First-principles data

Formula; Space group; System; Functional; Remark; Result
ZrSrPI; R3m; -; HSE; -; "average DOS within approximately ±0.2 eV of the Fermi level 0.255 states/eV per atom; Fermi-surface average of vF 1.824 10⁵ m/s"
MgGa2SiN4; I-42m; -; HSE; doubtful: it includes the strain energy of another functional's geometry; heat of formation -0.88 eV per atom
AuSrP; P-6m2; (11-20) surface plane, slab thickness = 10.6 Å; PBEsol+D3; -; average DOS within approximately ±0.2 eV of the Fermi level 0.134 states/eV per atom
Co3Fe2Ge; P-3m1; (10-10) surface plane, slab thickness = 6.9 Å; PBEsol+DMFT; -; "largest screened d-shell local moment in the paramagnetic phase 2.776 μ_B; instantaneous d-shell moment (maximum over sites) 2.918 μ_B"
WPt3; Pmmn; (100) surface, 4.5 Å film; r2SCAN+SOC; -; average DOS within approximately ±0.2 eV of the Fermi level 0.750 states/eV per atom
Au3Ni3Te8; R-3m; Bi substituting for Au (6-fold site), 1 in every 6 substituted; WC; -; average DOS within approximately ±0.4 eV of the Fermi level 0.637 states/eV per atom
Al9FeMg3Si5; P31m; Bi substituting for Si (site 2 of 2), 1 in every 15 substituted; r2SCAN+SOC; -; average DOS within approximately ±0.4 eV of the Fermi level 0.227 states/eV per atom
IrMgGe; P4/nmm; (100) surface plane, slab thickness = 6.1 Å; r²SCAN; -; surface energy σ 1.36 J m-2
MnSn; P6/mmm; (10-11) surface, 7.4 Å film; HSE; -; magnetization M 1.90 μB/atom
Zn3SSe2; Cm; Sb substituting for Se (site 1 of 4), 1 in 12; r2SCAN+D3(BJ)-ATM; -; ΔE_sub 2.94 eV
bulk Janus 2H-MoSSe; -; nanosheet, N = 2 layers; r2SCAN+D3(BJ); doubtful; E_vac − E_CBM 5.17 eV
PtFeMnTi; F-43m; (110) surface plane, slab thickness = 8.5 Å; AM05; doubtful; work function φ 4.26 eV